{"compound": "Ni3ZnO7", "space_group": "#148", "system": "(0001) biaxial strain, ε = -1%", "method": "DFT-r2SCAN", "strain energy per atom [meV/atom]": 2.442, "mean in-plane stress σ∥ (positive = tensile) [GPa]": -3.713}
{"compound": "CuAl2-type AgIn2", "system": "+0.5% strain applied along the [110] axis", "method": "MACE-MPA-0 (machine-learned potential)", "strain energy per atom [meV/atom]": 0.053, "uniaxial stress (tension positive) [GPa]": 0.148}
{"compound": "SrPbGe2O6", "space_group": "#225", "system": "+1.5% strain applied along the [111] axis", "method": "DFT-PBEsol", "strain energy per atom [meV/atom]": 2.517, "uniaxial stress (tension positive) [GPa]": 4.979}
{"compound": "hexagonal delafossite ScCuO2", "system": "+1.5% strain applied along the [0001] axis", "method": "MACE-MPA-0 (machine-learned potential)", "strain energy per atom [meV/atom]": 2.418, "uniaxial stress (tension positive) [GPa]": 3.896}
{"compound": "Sc2O3 (scandium sesquioxide)", "space_group": "#12", "system": "applied [001]–[010] shear of +1.2%", "method": "rigid-ion Morse (force field)", "strain energy per atom [meV/atom]": 0.348, "τ [GPa]": 0.761}
{"compound": "Co2Pt2NiAl", "space_group": "#12", "system": "ε = +3% along [001], all other strain components zero", "method": "PET-OMat-S (machine-learned potential)", "strain energy per atom [meV/atom]": 9.865, "uniaxial stress (tension positive) [GPa]": 7.773}
{"compound": "BaSbH", "space_group": "#1", "system": "(010) biaxial strain, ε = +3%", "method": "SevenNet-0 (machine-learned potential)", "strain energy per atom [meV/atom]": 5.781, "mean in-plane stress σ∥ (positive = tensile) [GPa]": 1.021}
{"compound": "h-BN", "space_group": "P63/mmc", "system": "-3.6% uniaxial strain along [1-100]", "method": "GFN1-xTB (tight binding)", "strain energy per atom [meV/atom]": 30.11, "uniaxial stress (tension positive) [GPa]": -29.32}
{"compound": "Sc5AlGaN7", "space_group": "#160", "system": "-1.5% (0001) biaxial strain, out-of-plane dimension fixed", "method": "DFT-r2SCAN", "strain energy per atom [meV/atom]": 9.221, "mean in-plane stress σ∥ (positive = tensile) [GPa]": -9.066}
{"compound": "Ca2MoSeO8", "space_group": "#82", "system": "applied [110]–[001] shear of +1.8%", "method": "DFT-PBEsol", "strain energy per atom [meV/atom]": 0.451, "τ [GPa]": 0.642}
{"compound": "PdNi2InSb", "space_group": "P3m1", "system": "+3% biaxial strain in the (0001) plane, other dimensions held", "method": "MACE-MPA-0 (machine-learned potential)", "strain energy per atom [meV/atom]": 24.13, "mean in-plane stress σ∥ (positive = tensile) [GPa]": 7.017}
{"compound": "ordered NiSi0.25Ge0.75", "space_group": "#6", "system": "(010) biaxial strain, ε = +3%", "method": "DFT-PBEsol", "remark": "doubtful", "strain energy per atom [meV/atom]": 9.451}
{"compound": "ordered GeS1.5Te0.5", "system": "two-dimensional crystal, +0.8% in-plane biaxial strain", "method": "DFT-PBEsol", "remark": "doubtful", "strain energy per atom [meV/atom]": 1.186}
{"compound": "kesterite Cu2ZnGeS4", "space_group": "I-4", "system": "-3% uniaxial strain along [110], other dimensions held", "method": "DFT (LDA)", "strain energy per atom [meV/atom]": 8.306, "uniaxial stress (tension positive) [GPa]": -4.906}
{"compound": "Sc6RuTe2", "space_group": "P-62m", "system": "-2.25% uniaxial strain along [1-100], other dimensions held", "method": "DFT-r2SCAN", "strain energy per atom [meV/atom]": 2.648, "uniaxial stress (tension positive) [GPa]": -2.419}
{"compound": "Nb7Ni", "space_group": "#166", "system": "-0.5% strain applied along the [11-20] axis", "method": "PET-OMat-S (machine-learned potential)", "strain energy per atom [meV/atom]": 0.094, "uniaxial stress (tension positive) [GPa]": -0.359}
{"compound": "Ba3SrNi4O8", "space_group": "#44", "system": "-0.5% strain applied along the [001] axis", "method": "rigid-ion Morse (force field)", "remark": "doubtful: it relaxed to a cell whose proportions differ from the given one's by over 8%", "strain energy per atom [meV/atom]": 0.094, "uniaxial stress (tension positive) [GPa]": -0.357}
{"compound": "D024 TiPt3", "space_group": "#194", "system": "(0001) biaxial strain, ε = +1%", "method": "DFT-r2SCAN", "strain energy per atom [meV/atom]": 3.923, "mean in-plane stress σ∥ (positive = tensile) [GPa]": 4.418}
{"compound": "TiTa7", "space_group": "#123", "system": "ε = +2% along [001], all other strain components zero", "method": "EAM (force field)", "strain energy per atom [meV/atom]": 5.246, "uniaxial stress (tension positive) [GPa]": 4.690}
{"compound": "CdI2-type hafnium(IV) selenide", "system": "+3% strain applied along the [0001] axis", "method": "MACE-MPA-0+D3(BJ) (machine-learned potential)", "strain energy per atom [meV/atom]": 1.822, "uniaxial stress (tension positive) [GPa]": 0.697}
{"compound": "B2 RuGa", "space_group": "#221", "system": "(001) biaxial strain, ε = +1.5%", "method": "PET-OMAD-S (machine-learned potential)", "strain energy per atom [meV/atom]": 5.190, "mean in-plane stress σ∥ (positive = tensile) [GPa]": 4.084}
{"compound": "Sr2CaMgCl8", "space_group": "Cmmm", "system": "+2% biaxial strain in the (100) plane", "method": "MACE-MPA-0 (machine-learned potential)", "strain energy per atom [meV/atom]": 4.449, "mean in-plane stress σ∥ (positive = tensile) [GPa]": 1.140}
{"compound": "CuAlTe2 (copper aluminium ditelluride)", "space_group": "#122", "system": "(001) biaxial strain, ε = +3%", "method": "PET-OMAD-S (machine-learned potential)", "strain energy per atom [meV/atom]": 9.052, "mean in-plane stress σ∥ (positive = tensile) [GPa]": 1.788}
{"compound": "Co2Pd6Ni", "space_group": "Fmmm", "system": "+0.75% biaxial strain in the (001) plane", "method": "MACE-MPA-0 (machine-learned potential)", "strain energy per atom [meV/atom]": 0.965, "mean in-plane stress σ∥ (positive = tensile) [GPa]": 1.434}